Relaxed structures from a DFT study of interstitial Zn at the As core of the 30° Shockley partial in AlAs (F-43m)

They can include metastable forms and reference structures, such as a clean host or a free molecule. Learned potentials proposed many of the starting structures, and made any amorphous part.

The defect in the dipole's cell (Al288As288Zn), relaxed in r2SCAN:
577
Lattice="21.4726 -19.6914 0.9582 20.3661 19.6914 -0.876 0 0 16.0645" pbc="T T T"
As 12.513 9.42 -0.379
Al 14.851 10.231 -0.255
Al 28.77 10.238 -0.312
As 17.219 6.143 -0.207
As 24.188 6.133 -0.177
Al 26.5 6.947 -0.232
Al 19.545 6.954 -0.174
As 19.516 9.411 -0.187
As 26.467 9.404 -0.234
Al 21.836 10.225 -0.181
As 14.877 12.694 -0.228
Al 17.209 13.51 -0.152
Al 24.151 13.502 -0.173
Al 24.26 3.675 -0.121
As 21.837 12.684 -0.144
As 17.272 15.969 -0.062
As 24.176 15.962 -0.097
Al 15.231 0.418 0.034
Al 22.076 0.401 0.026
Al 19.604 16.805 -0.037
As 12.979 -0.453 0.113
Al 26.909 -2.862 0.221
Al 13.012 -2.916 0.275
As 29.342 -6.951 0.381
As 31.692 -3.597 0.369
Al 10.742 -6.298 0.468
Al 31.671 -6.081 0.472
As 10.773 -3.882 0.479
As 8.402 -7.01 0.597
Al 6.109 -2.892 0.723
Al 34.046 -2.819 0.827
As 6.173 -0.421 0.868
Al 3.924 0.443 0.964
As 41.266 -0.423 1.074
Al 38.969 0.412 1.134
As 34.21 -0.376 1.227
As 4.237 2.888 1.209
Al 6.598 3.684 1.28
As 6.655 6.147 1.374
Al 34.544 3.748 1.478
As 34.586 6.197 1.514
As 32.237 3.021 1.635
Al 9 6.937 1.551
Al 11.347 10.268 1.607
As 11.438 2.818 1.661
As 13.707 6.139 1.706
Al 29.955 7.007 1.658
As 29.939 9.454 1.677
As 9.572 -0.614 1.843
Al 13.762 3.68 1.781
Al 27.725 3.682 1.827
As 20.709 6.134 1.841
As 27.663 6.143 1.77
Al 23.027 6.948 1.831
Al 16.04 6.956 1.788
As 16.023 9.415 1.765
As 22.994 9.405 1.823
Al 18.352 10.23 1.82
Al 25.308 10.218 1.783
As 25.299 12.674 1.817
As 30.08 -0.43 1.917
As 18.461 2.863 1.888
As 25.421 2.859 1.892
Al 20.779 3.678 1.9
As 18.366 12.69 1.857
Al 20.689 13.51 1.874
Al 23.059 16.806 1.939
As 23.258 -0.422 2.037
Al 18.614 0.41 2.047
Al 25.564 0.402 2.002
As 20.74 15.97 1.961
As 16.312 -0.415 2.09
Al 11.76 0.397 2.05
As 18.756 -16.816 2.21
Al 21.07 -15.985 2.173
As 21.142 -13.525 2.249
Al 21.141 -6.148 2.249
As 21.082 -3.692 2.178
Al 16.44 -2.872 2.204
Al 23.399 -2.876 2.181
Al 16.527 -12.691 2.309
Al 23.464 -12.705 2.258
As 16.532 -10.235 2.333
As 23.491 -10.244 2.283
Al 18.846 -9.421 2.286
Al 25.819 -9.43 2.326
As 18.824 -6.964 2.267
As 25.812 -6.97 2.295
Al 14.183 -6.166 2.346
As 14.142 -3.706 2.298
As 28.098 -3.689 2.27
Al 30.421 -2.831 2.305
Al 32.212 0.669 2.302
Al 28.141 -6.147 2.365
Al 9.558 -2.999 2.42
As 30.496 -10.276 2.466
Al 11.896 -9.456 2.462
As 11.884 -7.008 2.491
As 32.84 -6.945 2.512
Al 7.24 -6.205 2.619
Al 35.184 -6.158 2.728
As 7.252 -3.757 2.681
As 35.239 -3.698 2.816
Al 7.51 0.409 2.79
Al 37.592 -2.886 2.912
As 2.839 -0.421 2.975
Al 0.547 0.421 3.034
As 37.814 -0.431 3.119
Al 35.513 0.372 3.218
As 7.815 2.829 3.277
As 35.664 2.855 3.446
Al 33.432 6.996 3.541
Al 10.185 3.596 3.603
As 10.182 6.08 3.587
As 12.514 9.419 3.639
Al 31.143 3.824 3.676
As 31.102 6.258 3.663
Al 12.511 6.943 3.691
Al 28.779 10.244 3.701
As 14.948 2.859 3.826
As 28.888 2.859 3.824
As 17.214 6.136 3.81
As 24.192 6.136 3.837
Al 19.541 6.95 3.843
Al 26.504 6.957 3.782
As 19.517 9.409 3.829
As 26.472 9.414 3.781
Al 14.849 10.236 3.762
Al 21.838 10.227 3.835
As 14.869 12.701 3.79
Al 24.163 13.509 3.842
As 21.949 2.858 3.917
Al 17.279 3.678 3.878
Al 24.258 3.677 3.892
As 21.846 12.688 3.871
Al 17.203 13.512 3.867
As 24.213 15.973 3.919
As 26.69 -0.422 4.044
Al 22.095 0.403 4.032
Al 28.994 0.381 3.962
As 17.259 15.972 3.963
Al 19.59 16.805 3.981
As 19.795 -0.418 4.05
Al 15.099 0.41 4.066
As 22.221 -16.809 4.173
Al 17.598 -15.995 4.233
Al 24.551 -15.981 4.183
As 17.608 -3.695 4.209
As 24.577 -3.697 4.211
Al 19.915 -2.873 4.177
Al 26.899 -2.869 4.245
As 12.776 -0.43 4.164
As 17.668 -13.529 4.301
As 24.627 -13.521 4.267
Al 19.982 -12.706 4.264
Al 26.961 -12.708 4.331
As 20.002 -10.244 4.291
As 26.996 -10.242 4.346
Al 22.322 -9.426 4.287
As 15.354 -6.973 4.34
As 22.308 -6.967 4.265
Al 17.663 -6.152 4.276
Al 24.632 -6.154 4.289
Al 12.96 -2.885 4.292
As 13.069 -10.252 4.442
Al 15.375 -9.428 4.351
Al 29.332 -9.423 4.45
As 29.346 -6.947 4.397
As 31.706 -3.589 4.381
Al 10.696 -6.163 4.487
Al 31.675 -6.077 4.486
As 10.659 -3.686 4.495
As 8.396 -6.995 4.612
Al 6.167 -2.896 4.731
Al 34.083 -2.851 4.83
As 6.399 -0.43 4.841
Al 32.281 0.668 4.891
Al 4.074 0.417 4.954
As 41.214 -0.422 5.098
Al 38.917 0.413 5.168
As 4.262 2.874 5.219
As 34.418 -0.443 5.261
Al 6.612 3.679 5.279
As 6.662 6.143 5.38
Al 34.567 3.753 5.477
As 34.594 6.201 5.53
Al 9.004 6.937 5.561
Al 11.347 10.269 5.622
As 11.402 2.796 5.694
As 32.279 2.999 5.655
As 13.697 6.124 5.725
Al 29.95 7.017 5.688
As 29.936 9.461 5.698
Al 13.742 3.659 5.803
Al 27.715 3.686 5.816
As 27.659 6.147 5.783
Al 16.033 6.948 5.803
Al 23.028 6.947 5.846
As 16.02 9.409 5.779
As 22.993 9.404 5.839
Al 18.35 10.226 5.834
Al 25.308 10.215 5.8
As 25.296 12.67 5.838
As 18.465 2.863 5.902
As 25.413 2.859 5.905
Al 20.783 3.677 5.916
As 20.711 6.134 5.856
As 18.367 12.686 5.869
Al 20.69 13.509 5.886
Al 23.063 16.81 5.942
As 30.276 -0.364 5.961
Al 18.625 0.41 6.035
Al 25.531 0.402 6.032
As 20.745 15.97 5.968
As 16.328 -0.42 6.051
As 23.235 -0.425 6.062
As 18.744 -16.816 6.227
Al 21.062 -15.985 6.19
As 21.079 -3.693 6.199
Al 16.44 -2.875 6.205
Al 23.395 -2.877 6.2
Al 11.647 0.387 6.214
As 21.139 -13.524 6.265
Al 16.533 -12.687 6.324
Al 23.461 -12.699 6.273
As 23.493 -10.239 6.298
Al 18.847 -9.42 6.304
Al 25.822 -9.423 6.343
As 18.823 -6.963 6.287
As 25.821 -6.961 6.311
Al 14.186 -6.17 6.348
Al 21.139 -6.149 6.267
As 14.142 -3.713 6.282
As 28.124 -3.668 6.282
Al 30.452 -2.794 6.318
As 16.534 -10.232 6.352
As 11.885 -7.01 6.448
Al 28.152 -6.132 6.38
As 30.498 -10.277 6.48
Al 11.895 -9.457 6.451
As 32.837 -6.944 6.529
Al 7.237 -6.213 6.643
Al 9.54 -2.997 6.603
As 7.236 -3.767 6.727
Al 35.18 -6.156 6.754
As 35.226 -3.696 6.858
Al 37.577 -2.878 6.939
As 2.863 -0.414 6.931
Al 0.566 0.421 7.009
Al 7.386 0.434 6.963
As 9.564 -0.601 7.144
As 37.764 -0.42 7.174
Al 35.464 0.434 7.304
As 7.78 2.858 7.308
As 35.663 2.893 7.474
Al 10.165 3.608 7.626
As 10.175 6.088 7.606
Al 33.428 6.999 7.554
Al 31.121 3.759 7.666
As 31.112 6.211 7.669
Al 12.508 6.945 7.707
As 12.513 9.42 7.654
Al 28.77 10.238 7.72
As 14.966 2.86 7.839
As 28.854 2.884 7.83
As 17.218 6.142 7.825
Al 26.5 6.947 7.801
As 19.515 9.411 7.845
As 26.467 9.404 7.798
Al 14.851 10.231 7.777
As 14.877 12.693 7.804
Al 29.028 0.434 7.913
As 21.949 2.856 7.936
Al 17.287 3.687 7.89
Al 24.26 3.675 7.911
As 24.188 6.133 7.855
Al 19.544 6.953 7.858
Al 21.836 10.225 7.851
As 21.837 12.684 7.888
Al 17.209 13.51 7.879
Al 24.151 13.502 7.857
As 24.176 15.962 7.937
As 26.728 -0.412 8.031
As 17.272 15.969 7.97
Al 19.603 16.806 7.993
As 12.972 -0.454 8.137
As 19.768 -0.417 8.07
Al 15.225 0.416 8.062
Al 22.075 0.401 8.055
As 22.226 -16.81 8.182
Al 24.557 -15.983 8.188
As 17.595 -3.691 8.225
As 24.585 -3.691 8.224
Al 19.905 -2.872 8.193
Al 17.605 -15.988 8.256
As 17.671 -13.524 8.319
As 24.629 -13.523 8.275
Al 19.984 -12.703 8.282
Al 26.965 -12.716 8.341
As 20.006 -10.242 8.307
Al 22.325 -9.424 8.304
As 22.313 -6.965 8.281
Al 17.655 -6.15 8.293
Al 24.637 -6.149 8.304
Al 13.011 -2.916 8.305
Al 26.909 -2.862 8.253
As 26.997 -10.249 8.361
Al 15.366 -9.426 8.368
As 15.342 -6.968 8.357
As 29.342 -6.951 8.413
As 31.692 -3.597 8.401
As 13.053 -10.237 8.456
Al 29.33 -9.427 8.465
Al 10.742 -6.296 8.496
Al 31.671 -6.081 8.504
As 10.77 -3.879 8.494
As 8.402 -7.01 8.629
Al 6.108 -2.891 8.747
Al 34.046 -2.819 8.859
As 6.168 -0.419 8.902
Al 3.92 0.443 8.995
As 41.266 -0.423 9.098
Al 38.97 0.412 9.162
As 4.234 2.888 9.243
As 34.21 -0.376 9.259
Al 6.594 3.687 9.307
As 6.654 6.148 9.407
Al 34.545 3.748 9.509
As 34.586 6.198 9.545
Al 9 6.938 9.582
Al 11.347 10.268 9.639
As 11.437 2.824 9.694
As 32.237 3.021 9.667
As 13.707 6.14 9.738
Al 29.955 7.007 9.69
As 29.939 9.454 9.709
Al 13.765 3.681 9.811
As 27.664 6.143 9.802
Al 16.04 6.956 9.819
As 16.023 9.415 9.797
Al 25.309 10.218 9.815
As 25.299 12.676 9.85
As 9.57 -0.601 9.874
As 30.08 -0.43 9.95
As 18.463 2.863 9.919
As 25.421 2.859 9.924
Al 20.781 3.678 9.932
Al 27.725 3.682 9.859
As 20.71 6.135 9.873
Al 23.028 6.949 9.863
As 22.994 9.406 9.855
Al 18.351 10.23 9.852
As 18.365 12.689 9.889
Al 20.687 13.51 9.906
Al 25.564 0.402 10.034
As 20.737 15.97 9.993
Al 23.054 16.806 9.969
As 16.322 -0.417 10.111
As 23.258 -0.421 10.067
Al 11.788 0.413 10.077
Al 18.622 0.411 10.075
As 18.756 -16.816 10.242
Al 21.07 -15.985 10.204
As 21.082 -3.691 10.209
Al 16.446 -2.874 10.235
Al 23.4 -2.875 10.213
As 21.142 -13.525 10.28
Al 16.527 -12.691 10.34
Al 23.464 -12.705 10.288
As 23.491 -10.244 10.314
Al 18.846 -9.422 10.317
As 18.825 -6.964 10.298
As 25.812 -6.97 10.327
Al 21.141 -6.148 10.281
As 14.146 -3.709 10.325
As 28.098 -3.689 10.302
Al 30.421 -2.831 10.338
Al 32.212 0.668 10.334
As 16.533 -10.235 10.364
Al 25.819 -9.43 10.357
Al 14.188 -6.169 10.378
Al 28.141 -6.147 10.397
Al 9.555 -3.03 10.435
As 30.496 -10.276 10.498
Al 11.898 -9.46 10.492
As 11.888 -7.011 10.517
As 32.84 -6.945 10.544
Al 7.24 -6.206 10.649
As 7.246 -3.752 10.715
Al 35.184 -6.158 10.76
As 35.239 -3.697 10.848
Al 7.478 0.422 10.836
Al 37.592 -2.886 10.944
As 2.824 -0.42 11.001
As 37.815 -0.431 11.149
Al 0.536 0.422 11.062
Al 35.514 0.372 11.249
As 7.811 2.834 11.31
As 35.664 2.855 11.478
Al 10.184 3.598 11.635
As 10.181 6.08 11.62
Al 33.433 6.995 11.573
Al 31.144 3.823 11.708
As 31.103 6.258 11.695
Al 12.512 6.943 11.723
As 12.513 9.419 11.671
Al 28.78 10.242 11.733
As 17.216 6.137 11.842
Al 26.504 6.957 11.814
As 26.472 9.415 11.813
Al 14.848 10.236 11.794
As 14.869 12.7 11.822
As 14.954 2.861 11.858
As 21.95 2.858 11.949
As 28.888 2.859 11.856
Al 17.285 3.681 11.909
Al 24.258 3.678 11.924
As 24.193 6.136 11.869
Al 19.542 6.951 11.875
As 19.517 9.41 11.861
Al 21.838 10.227 11.867
As 21.845 12.688 11.903
Al 17.202 13.512 11.899
Al 24.161 13.508 11.874
Al 28.994 0.381 11.995
As 17.257 15.971 11.995
As 24.206 15.973 11.951
Al 19.587 16.805 12.014
As 19.798 -0.418 12.082
As 26.69 -0.422 12.076
Al 15.145 0.417 12.097
Al 22.097 0.404 12.064
As 22.217 -16.809 12.206
Al 24.547 -15.978 12.215
As 17.611 -3.696 12.241
As 24.576 -3.697 12.243
Al 19.918 -2.873 12.209
As 12.816 -0.425 12.196
Al 17.598 -15.995 12.264
As 17.668 -13.529 12.333
As 24.625 -13.519 12.299
Al 19.982 -12.706 12.296
As 20.002 -10.244 12.323
Al 22.322 -9.426 12.319
As 22.308 -6.967 12.297
Al 17.666 -6.153 12.308
Al 24.632 -6.154 12.322
Al 12.984 -2.89 12.325
Al 26.899 -2.869 12.277
Al 26.959 -12.707 12.363
As 26.996 -10.241 12.379
Al 15.377 -9.43 12.384
As 15.357 -6.975 12.372
As 29.346 -6.947 12.429
As 31.706 -3.589 12.413
As 13.071 -10.253 12.474
Al 29.331 -9.423 12.482
Al 10.704 -6.195 12.519
Al 31.675 -6.077 12.518
As 10.671 -3.699 12.527
Zn 9.69 -0.737 12.509
As 8.396 -6.995 12.644
Al 6.154 -2.893 12.765
Al 34.084 -2.85 12.862
As 6.346 -0.421 12.877
Al 32.281 0.667 12.923
Al 4.028 0.425 12.989
As 41.21 -0.422 13.131
Al 38.914 0.413 13.2
As 34.42 -0.443 13.293
As 4.254 2.878 13.252
Al 6.606 3.681 13.313
As 6.66 6.144 13.413
Al 34.568 3.753 13.51
As 34.594 6.201 13.563
Al 9.003 6.937 13.594
As 11.409 2.807 13.726
As 32.279 2.999 13.687
Al 29.95 7.016 13.72
As 29.937 9.46 13.731
Al 11.346 10.269 13.654
Al 13.753 3.665 13.837
Al 27.715 3.686 13.848
As 13.699 6.127 13.757
As 27.659 6.147 13.815
Al 16.035 6.949 13.836
As 16.021 9.41 13.811
Al 25.308 10.215 13.833
As 18.468 2.864 13.934
As 25.413 2.859 13.937
Al 20.785 3.678 13.948
As 20.712 6.135 13.889
Al 23.029 6.947 13.878
As 22.994 9.404 13.871
Al 18.35 10.226 13.866
As 18.367 12.686 13.901
As 25.296 12.671 13.87
Al 20.689 13.509 13.919
As 30.276 -0.364 13.993
As 20.741 15.97 14
Al 23.058 16.81 13.977
As 16.34 -0.421 14.092
As 23.234 -0.424 14.095
Al 18.635 0.411 14.071
Al 25.531 0.402 14.065
Al 21.06 -15.984 14.222
As 21.079 -3.693 14.232
Al 16.447 -2.878 14.239
Al 23.395 -2.877 14.232
As 18.742 -16.816 14.26
As 21.138 -13.523 14.297
Al 23.46 -12.698 14.306
As 23.492 -10.238 14.33
Al 18.847 -9.421 14.336
As 18.823 -6.963 14.32
As 25.821 -6.96 14.344
Al 21.14 -6.15 14.3
As 14.148 -3.715 14.319
As 28.124 -3.668 14.314
Al 11.689 0.413 14.257
Al 16.533 -12.688 14.356
As 16.534 -10.232 14.385
Al 25.821 -9.423 14.376
Al 14.191 -6.174 14.381
Al 28.152 -6.132 14.412
Al 30.452 -2.794 14.35
As 30.497 -10.277 14.513
Al 11.897 -9.463 14.485
As 11.89 -7.015 14.486
As 32.837 -6.944 14.561
Al 7.237 -6.215 14.677
Al 9.539 -3.03 14.654
Al 35.179 -6.157 14.786
As 7.229 -3.765 14.757
As 35.226 -3.696 14.89
Al 37.577 -2.878 14.972
As 2.847 -0.415 14.974
Al 0.555 0.421 15.047
Al 7.36 0.444 14.987
As 9.562 -0.595 15.175
As 37.764 -0.42 15.208
Al 35.464 0.434 15.337
As 7.783 2.86 15.338
As 35.662 2.893 15.507
As 10.175 6.088 15.638
Al 33.428 6.999 15.588
Al 10.171 3.608 15.666
Al 31.121 3.759 15.699
As 31.112 6.211 15.701
Al 12.509 6.945 15.74
Al 29.028 0.434 15.945
As 14.969 2.861 15.873
As 28.854 2.884 15.862
Al 17.29 3.689 15.923
As 21.949 2.857 15.969
As 19.769 -0.416 16.109
As 26.727 -0.412 16.063
As 22.222 -16.809 16.215
Al 24.553 -15.98 16.223
Al 19.906 -2.872 16.227
Al 17.605 -15.988 16.289
As 24.627 -13.521 16.309
Al 19.984 -12.703 16.315
As 20.006 -10.242 16.34
Al 22.325 -9.424 16.337
As 22.313 -6.965 16.314
Al 17.655 -6.15 16.326
Al 24.637 -6.149 16.337
As 17.595 -3.691 16.261
As 24.585 -3.691 16.257
As 17.671 -13.524 16.352
Al 26.964 -12.716 16.375
As 26.996 -10.249 16.393
Al 15.367 -9.427 16.401
As 15.343 -6.969 16.392
As 13.053 -10.238 16.492
Al 29.33 -9.427 16.497
